Q: What does scalar-relativistic Hartree-Fock give for an isolated neutral V–Ag atom pair (lowest electronic state found, spin-unrestricted) (remark: unlike r2SCAN's)?
A: The net number of unpaired spins (0.6 Å apart) is 4.